Computed values

Within HSE06 hybrid DFT, Pca2₁ Hf₀.₅Zr₀.₅O₂ with 6.25% Al on cation sites and 3.12% Cl on anion sites (stress-free, one quasi-random Hf15Zr15Al2O62Cl2 cell) (remark: not checked against measurements) is found to have a calculated band gap (counting any defect levels) of 5.60 eV.

polar orthorhombic (Pca21) HfO2 with Lu on 6.25% of the cation sites and compensating vacancies on 1.56% of the O sites ((001) film at 0% biaxial strain, one quasi-random Hf30Lu2O63 cell, lowest unconstrained path found for polarization reversal in 32 formula units) was studied in HSE06 on r²SCAN+rVV10 geometries, where its calculated band gap (at the transition state) equals 5.26 eV.

polar orthorhombic ZrO₂ (space group 29) with cation-site Al at 12.5% and compensating O vacancies on 3.12% of the O sublattice (clamped to the polar phase's (111) plane at 0% biaxial strain, in its own lowest orientation, one quasi-random Zr28Al4O62 cell) was studied in r²SCAN+rVV10 (remark: not checked against measurements; the best-oriented polar phase is strongly distorted), where its calculated band gap (counting any defect levels) equals 4.22 eV.

a perovskite (SrZrO₃)_8 cell with 1 H inserted interstitially and Sc occupying 1 of the Zr positions (lowest arrangement found, stress-free, space group P1) was studied in DD-PBE0 on r²SCAN+rVV10 geometries (remark: not checked against measurements), where its calculated band gap equals 5.78 eV.

Within HSE06 on r²SCAN+rVV10 geometries, Zn/Ti co-doped zinc-blende Al₀.₇₅Sc₀.₂₅N (8.33% Zn and 8.33% Ti, as fractions of cation sites) (stress-free, one quasi-random Al28Sc12Ti4Zn4N48 cell) (remark: this method missed its lab check) is found to have a calculated band gap (counting any defect levels) of 2.92 eV.

Within HSE06 on r²SCAN+rVV10 geometries, polar orthorhombic (Pca21) ZrO2 with Tb on 6.25% of the cation sites and compensating vacancies on 1.56% of the O sites (stress-free, one quasi-random Zr30Tb2O63 cell, lowest unconstrained path found for polarization reversal in 32 formula units) (remark: 4f levels left out) is found to have a calculated band gap (at the transition state) of 5.42 eV.

Within HSE06 on r²SCAN+rVV10 geometries, antipolar orthorhombic (Pbca) Hf0.5Zr0.5O2 with Sc on 6.25% of the cation sites and P on 6.25% of the cation sites (stress-free, one quasi-random Hf14Zr14Sc2P2O64 cell) (remark: not checked against measurements) is found to have a calculated band gap (counting any defect levels) of 5.10 eV.

Al,W:HfO₂, orthorhombic Pbcn, 12.5% Al + 6.25% W on cation sites (stress-free, one quasi-random Hf26Al4W2O64 cell) was studied in DFT (PBEsol) (remark: not checked against measurements), where its calculated band gap (counting any defect levels) equals 2.60 eV.

Within r2SCAN meta-GGA, antipolar orthorhombic (Pbca) ZrO₂ co-doped with 6.25 cat.% Y and 3.12 cat.% W (stress-free, one quasi-random Zr29Y2WO64 cell) (remark: not checked against measurements) is found to have a calculated band gap (counting any defect levels) of 3.02 eV.

antipolar Hf₀.₅Zr₀.₅O₂, orthorhombic, SG 61 (Pbca) (clamped to the polar phase's (101) plane at -1% biaxial strain, in its own lowest orientation, one quasi-random Hf16Zr16O64 cell) was studied in r²SCAN+rVV10 (remark: not checked against measurements), where its calculated band gap equals 4.55 eV.

Na/F co-doped BaTiO₃ perovskite (1 Na replacing Ba and 1 F replacing O per 8 f.u.) (lowest arrangement found, stress-free, space group P1) was studied in HSE06 on r²SCAN+rVV10 geometries (remark: not checked against measurements; functionals give different space groups), where its calculated band gap equals 3.58 eV.

(Zn, Zr)-codoped w-AlN with Zn on 16.7% and Zr on 16.7% of cation sites ((0001) film at 0% biaxial strain, one quasi-random Al32Zn8Zr8N48 cell, lowest unconstrained path found for polarization reversal in 48 formula units) was studied in HSE06 on r²SCAN+rVV10 geometries, where its calculated band gap (at the transition state) equals 2.85 eV.

Within HSE06 on r²SCAN+rVV10 geometries, antipolar orthorhombic (Pbca) Hf₀.₅Zr₀.₅O₂ co-doped with 9.38 cat.% Y and 9.38 cat.% V (stress-free, one quasi-random Hf13Zr13Y3V3O64 cell) (remark: not checked against measurements) is found to have a calculated band gap (counting any defect levels) of 3.06 eV.

Within DFT-LDA, antipolar orthorhombic (Pbca) Hf0.5Zr0.5O2 with Ba on 3.12% of the cation sites and compensating vacancies on 1.56% of the O sites (clamped to the polar phase's (111) plane at -2% biaxial strain, in its own lowest orientation, one quasi-random Zr16Hf15BaO63 cell) (remark: not checked against measurements) is found to have a calculated band gap (counting any defect levels) of 3.87 eV.

Within r2SCAN meta-GGA, monoclinic (P21/c) ZrO2 with Ga on 6.25% of the cation sites and compensating vacancies on 1.56% of the O sites (clamped to the polar phase's (111) plane at +2% biaxial strain, in its own lowest orientation, one quasi-random Zr30Ga2O63 cell) (remark: not checked against measurements) is found to have a calculated band gap (counting any defect levels) of 4.14 eV.

Within r²SCAN+rVV10, perovskite SrZrO3 with 1 Ca for Zr and 1 O vacancy in 8 formula units (lowest arrangement found, stress-free, space group P1) (remark: not checked against measurements) is found to have a calculated band gap of 3.06 eV.

Within HSE06 on r²SCAN+rVV10 geometries, polar orthorhombic (Pca21) HfO2 with Y on 3.12% of the cation sites and V on 3.12% of the cation sites (stress-free, one quasi-random Hf30YVO64 cell, uniform polarization reversal through the tetragonal structure) (remark: the tetragonal structure is distorted) is found to have a calculated band gap (at the transition state) of 3.62 eV.

ZnS with 41.7% cation-site Mg doping in the layered-hexagonal (h-BN-type) phase, layers held planar (stress-free, one quasi-random Zn28Mg20S48 cell) was studied in DFT-LDA (remark: the same calculation in HSE06 missed its lab check), where its calculated band gap (counting any defect levels) equals 1.48 eV.

Within HSE06 on r²SCAN+rVV10 geometries, Sr/Sn co-substituted AlN in the layered hexagonal phase, kept flat, with cation-site fractions of 8.33% and 8.33%, respectively (stress-free, one quasi-random Al40Sr4Sn4N48 cell) (remark: this method missed its lab check) is found to have a calculated band gap (counting any defect levels) of 2.89 eV.

Within r2SCAN meta-GGA, polar orthorhombic Hf₀.₅Zr₀.₅O₂ (space group 29) with cation-site Be at 3.12% and compensating O vacancies on 1.56% of the O sublattice ((111) film at -2% biaxial strain, one quasi-random Zr16Hf15BeO63 cell) (remark: not checked against measurements) is found to have a calculated band gap (counting any defect levels) of 4.39 eV.

antipolar orthorhombic (Pbca) ZrO₂ co-doped with 3.12 cat.% Mg and 6.25 cat.% Nb (stress-free, one quasi-random Zr29Nb2MgO64 cell) was studied in DFT (PBEsol) (remark: not checked against measurements), where its calculated band gap (counting any defect levels) equals 3.16 eV.

Within HSE06 hybrid DFT, tetragonal (P42/nmc) ZrO2 with V on 6.25% of the cation sites and N on 3.12% of the anion sites (stress-free, one quasi-random Zr30V2O62N2 cell) (remark: not checked against measurements) is found to have a calculated band gap (counting any defect levels) of 4.25 eV.

In-doped wurtzite GaN with In on 16.7% of cation sites ((0001) film at -1% biaxial strain, one quasi-random Ga40In8N48 cell, lowest unconstrained path found for polarization reversal in 48 formula units) was studied in HSE06 on r²SCAN+rVV10 geometries, where its calculated band gap (at the transition state) equals 2.70 eV.

GaN with 8.33% cation-site In doping in the layered-hexagonal (h-BN-type) phase, layers held planar (clamped to the wurtzite phase's (0001) plane at -3% biaxial strain, one quasi-random Ga44In4N48 cell) was studied in r²SCAN+rVV10 (remark: the same calculation in HSE06 missed its lab check), where its calculated band gap (counting any defect levels) equals 1.57 eV.

Bi/Sc co-doped BaTiO₃ perovskite (1 Bi replacing Ba and 1 Sc replacing Ti per 8 f.u.) (one quasi-random cell, stress-free, space group R3m) was studied in DD-PBE0 on r²SCAN+rVV10 geometries (remark: not checked against measurements), where its calculated band gap equals 4.17 eV.

Within DFT (PBEsol), HfO₂ with the monoclinic P21/c structure and dual cation substitution by Mg (6.25%) and Nb (12.5%) (stress-free, one quasi-random Hf26Nb4Mg2O64 cell) (remark: not checked against measurements) is found to have a calculated band gap (counting any defect levels) of 3.03 eV.

single-layer GaS covered by an antiparallel MgCl₂ monolayer in the AbbA BaC arrangement (sites lettered from the bottom, anions in capitals, strained to a common lattice) was studied in HSE06 on r²SCAN+rVV10 geometries (remark: not checked against measurements), where its calculated band gap equals 3.21 eV.

Within DD-PBE0 on r²SCAN+rVV10 geometries, a perovskite (SrZrO₃)_8 cell with 1 H inserted interstitially and In occupying 1 of the Zr positions (lowest arrangement found, stress-free, space group P1) (remark: not checked against measurements) is found to have a calculated band gap of 5.58 eV.

Within HSE06 on r²SCAN+rVV10 geometries, polar orthorhombic Hf₀.₅Zr₀.₅O₂ (space group 29) with cation-site Ca at 6.25% and compensating O vacancies on 3.12% of the O sublattice ((111) film at -2% biaxial strain, one quasi-random Hf15Zr15Ca2O62 cell, uniform polarization reversal with oxygen crossing the cation planes, through Pbcm) is found to have a calculated band gap (at the transition state) of 5.01 eV.

Within HSE06 on r²SCAN+rVV10 geometries, rutile TiO₂ with 1 Ti replaced by Dy and 1 by Ta in a supercell of 16 formula units (lowest arrangement found, stress-free, space group Cm) (remark: not checked against measurements; the rutile cell can't hold a distortion that may lower it; 4f levels left out) is found to have a calculated band gap of 3.38 eV.

a bilayer of GaSe-type GaInS2 (S-In-Ga-S from the bottom) on ZrS2 in AbC BccB stacking (sites lettered from the bottom, anions in capitals, strained to a common lattice) was studied in HSE06 on r²SCAN+rVV10 geometries (remark: not checked against measurements), where its calculated band gap equals 1.93 eV.

monoclinic (P21/c) HfO₂ with Al on 6.25% of cation sites and H on 3.12% of anion sites (stress-free, one quasi-random Hf30Al2O62H2 cell) was studied in HSE06 on r²SCAN+rVV10 geometries (remark: not checked against measurements), where its calculated band gap (counting any defect levels) equals 5.44 eV.